First-principles data

| Formula | System | Theory | Remark | Ground-state partial charge on Ru from Bader analysis [e] | Atoms-in-molecules (AIM) charge on Ru with the core vacancy present and its charge counted [e] | Range (max − min) of Ru 3d5/2 shifts over like atoms in the initial-state approximation [eV] |
|---|---|---|---|---|---|---|
| bare Ru(0001) surface | surface Ru atom (bonded to 9 Ru, and to F of the adsorbate; level with the adsorbate-free surface's top heavy atom; one of 7 alike) beside the adsorbed product of the step WF6 → WF5* + F*, adsorption density 0.99 nm⁻² | r2SCAN on r2SCAN+rVV10 geometries | the product may have lower forms | 0.15 | -0.14 | 0.07 |